First-principles data

Compound	Case	Method	Remark	Result
hydroxylated α-Al2O3(0001), with 15.3 bridging OH per nm²	reaction O-H* + TaF5 → O-TaF4* + HF (first ligand exchange), 1.37 nm² cell	HSE06-D3(BJ)//r²SCAN+rVV10	r2SCAN+rVV10 missed its lab check on barriers	barrier height ΔE‡ referenced to the adsorbed reactant state 0.73 eV; E(TS) − E(separated reactants) -1.29 eV; reverse barrier from the adsorbed products 1.09 eV; overall activation energy (maximum energy increase from any state to any later state, including desorption) 0.73 eV
Si(100) (2×1) surface with two H per dimer, one on each dimer atom	reaction Si-H* + Sn(NMe2)4 → Si-Sn(NMe2)3* + HNMe2 (ligand exchange on a hydrogen-ended surface), A = 1.18 nm² per surface cell	RPBE//r²SCAN+rVV10	not checked against measurements	activation energy (largest minimum-to-saddle rise) 0.34 eV; reverse reaction barrier, largest minimum-to-saddle-point rise 0.66 eV
bare Ge(100), with buckled dimers (p(2×2))	reaction Ti(NMe2)4 → Ti(NMe2)3* + NMe2* (dissociative adsorption), 1.28 nm² cell	r²SCAN+rVV10	this method missed its lab check on barriers; a higher saddle may lie on the way; a more strongly bound state lies off this path; the saddle covers only a later part of the step	forward reaction barrier from the adsorbed state 0.33 eV; overall activation energy, largest rise from any state to a later one 0.33 eV
clean hexagonal La2O3(0001) surface	etch step HBr(g) → Br (on 2 La) + H (on 1 O), with the surface's La-O formed (HBr splitting its H-Br bond, starting over La and O), surface area of 1.20 nm² per cell	r²SCAN+rVV10	not checked against measurements; no saddle was found; the barrier from the intact adsorbed state is unknown	Ea from the initial state of the path 0.00 eV
SiO2(101) surface (α-cristobalite) bearing 4.9 OH/nm² as single silanols	reaction O-Zr(NMe2)3* + O3 → O-Zr(NMe2)2(NMeCH2-OOOH)* (oxidant's insertion; following O-H* + Zr(NMe2)4 → O-Zr(NMe2)3* + HNMe2; the grafted Zr is bonded to one O and one OH of the surface), A = 1.63 nm² per surface cell	HSE06-D3(BJ)//r²SCAN+rVV10	not checked against measurements; a higher saddle may lie on the way; a lower path may exist; a spin crossing wasn't calculated; an electron probably moves on adsorption; its electronic state is in doubt; one determinant describes ozone poorly; other bonds change too; the starting surface has a lower form; the surface has already gained unpaired spins	forward reaction barrier from the adsorbed state 1.11 eV
Si0.5Ge0.5(100)-(2×1), with one H on each dimer atom	etch step (*Ge)(*Si)(*SiH)Ge(OH) + H2O(g) + H2O(g) → (*Ge)(*Si)Ge(OH)2 + *SiH2 + H2O(g) (H2O breaking the Ge-Si dimer bond, with a second H2O as the proton's relay), at the Ge that starts bonded to O at 1.81, Si at 2.40, Si at 2.48 and Ge at 2.45 Å, whose 2.48 Å bond breaks, 1.22 nm² cell	RPBE//r²SCAN+rVV10	r2SCAN+rVV10 missed its lab check on barriers; a higher saddle may lie on the way; a lower path may exist; one random arrangement of the alloy; the saddle covers only part of the step	ΔE‡ relative to the adsorbed reactants 1.50 eV; ΔE‡ measured from the separated reactants 1.40 eV; reverse barrier from the adsorbed products 1.27 eV
otherwise H-passivated Ge(001)-2×1 surface	reaction AsH3(g) → AsH2* + H* (dissociative adsorption; AsH2 goes to the Ge atom and H to the Sn atom) at the two atoms of one dimer (bare Ge and bare Sn), A = 2.56 nm² per surface cell	rev-vdW-DF2//r²SCAN+rVV10	r2SCAN+rVV10 missed its lab check on barriers; a lower path may exist	forward reaction barrier from the adsorbed state 0.83 eV; apparent barrier referenced to separated reactants 0.19 eV; barrier for the reverse reaction 1.35 eV
(10-10)-oriented β-Si3N4 covered by NH2 and NH species at respective areal densities of 4.5 and 4.5 per nm²	etch step (*N)Si(OH)3 + H2O(g) + H2O(g) → *NH + H2O(g) + Si(OH)4(g) (H2O breaking the last Si-N back bond, with a second H2O as the proton's relay; once the site has reacted with 2 H2O; the site also has a dative bond to *NH2), simulation cell of 1.32 nm²	RPBE//r²SCAN+rVV10	r2SCAN+rVV10 missed its lab check on barriers; a barrierless path may exist; a higher saddle may lie on the way; a lower path may exist	ΔE‡ relative to the adsorbed reactants 1.01 eV; ΔE‡ measured from the separated reactants 0.57 eV; activation barrier in the backward direction from an intermediate 2.25 eV; overall activation energy (maximum energy rise from any state to any later state, desorption included) 1.01 eV
(-111) surface of monoclinic HfO2, hydroxylated with 2.3 terminal and 2.3 bridging OH per nm²	reaction O-H* + O-AlMe2* → (O)2AlMe* + CH4 (later ligand exchange; following O-H* + AlMe3 → O-AlMe2* + CH4; the grafted Al is bonded to one O and one OH of the surface), in-plane supercell area of 1.31 nm²	RPBE//r²SCAN+rVV10	r2SCAN+rVV10 missed its lab check on barriers	energy barrier 1.20 eV; reverse barrier from the adsorbed products 1.23 eV
amorphous SiO2 with one OH group per six Si atoms (Si36O75H6 model)	reaction Si-OH + CH3OH → Si-OCH3 + H2O of one molecule with one Si-OH bond, reaction at the bond whose TS lies lowest of those examined	PBE0-D3(BJ) on r²SCAN+rVV10 geometries	barely checked against measurements; the glass is a bond-switching model; probably about 0.2 eV too low, to judge by coupled cluster on molecules	activation energy relative to the molecule's lowest-energy state next to the bond 0.93 eV
bare β-Ga2O3(010)	ligand transfer O* + COF2 → O-COF* + F*, which hands F to a top Ga atom (originally bonded to 3 O), 1.37 nm² cell	r²SCAN+rVV10	not checked against measurements; no saddle was found; the barrier from the intact adsorbed state is unknown; the surface is metastable, as it has a lower form	Ea from the initial state of the path 0.00 eV
H-covered diamond(111)	reaction SiH3(g) + H* → SiH4(g) (abstraction by a radical) at a surface C atom, 0.88 nm² cell	rev-vdW-DF2//r²SCAN+rVV10	r2SCAN+rVV10 missed its lab check on barriers	forward reaction barrier from the adsorbed state 0.53 eV; apparent barrier referenced to separated reactants 0.35 eV; reverse barrier from the adsorbed products 0.07 eV; overall activation energy, largest rise from any state to a later one, with desorption included 0.63 eV
LaF3(0001)	ligand transfer F* + Zn(acac)2 → acac* + ZnF(acac), which hands acac to a top La atom (originally bonded to 9 F), 1.33 nm² cell	HSE06-D3(BJ)//r²SCAN+rVV10	r2SCAN+rVV10 missed its lab check on barriers; a higher saddle may lie on the way; a lower path may exist	intrinsic barrier from the adsorbed state 1.03 eV; energy of the TS referenced to the separated reactants -1.01 eV; reverse barrier from the adsorbed products 0.23 eV; overall energy barrier, desorption included (largest energy rise from any state to any later state) 2.72 eV
δ-phase ZnCl2(100)	ligand transfer Cl* + Hacac → acac* + HCl, which hands acac to a top Zn atom (originally bonded to 4 Cl), surface area of 1.82 nm² per cell	r²SCAN+rVV10	this method missed its lab check on barriers; a lower path may exist	intrinsic barrier from the adsorbed state 1.46 eV; energy of the TS referenced to the separated reactants 0.70 eV; reverse barrier from the adsorbed products 0.27 eV
hydroxylated bixbyite In2O3(111), with 3.4 bridging OH per nm²	reaction O-H* + O-InMe(dmp)* → (O)2In(dmp)* + CH4 (later ligand exchange; following O-H* + InMe2(dmp) → O-InMe(dmp)* + CH4; the grafted In is bonded to one O and one OH of the surface; dmp = 3-dimethylaminopropyl), 1.78 nm² cell	RPBE//r²SCAN+rVV10	r2SCAN+rVV10 missed its lab check on barriers; a lower path may exist; may be largely strain	activation energy (largest minimum-to-saddle rise) 1.52 eV; reverse barrier height with respect to an intermediate 1.09 eV
hydroxylated rutile-SnO2(110) carrying 4.7 terminal OH nm⁻² and 4.7 bridging OH nm⁻²	reaction O-H* + O-SnMe3* → (O)2SnMe2* + CH4 (later ligand exchange; following O-H* + SnMe4 → O-SnMe3* + CH4; the grafted Sn is bonded to one O of the surface), A = 1.29 nm² per surface cell	ωB97M-V//r²SCAN+rVV10	r2SCAN+rVV10 missed its lab check on barriers; sensitive to the slab's thickness	reaction barrier 1.38 eV; reverse barrier from the adsorbed products 1.66 eV
amorphous Ta2O5 surface with a coverage of 4.7 OH/nm²	etch step *Ta + *OH + HCl(g) + H2O(g) → *Ta-Cl + H2O(g) + H2O(g) (HCl turning OH into H2O, with H2O as the proton's relay), before the step the site Ta has bonds to O of 1.90, 1.90, 1.90, 2.04, 2.09 and 2.10 Å, 1.27 nm² slab cell	RPBE//r²SCAN+rVV10	not checked against measurements; a higher saddle may lie on the way; one patch of a glass that a learned potential made; the saddle covers only a later part of the step; the surface is metastable, as it has a lower form	ΔE‡ relative to the adsorbed reactants 0.26 eV; ΔE‡ measured from the separated reactants -0.14 eV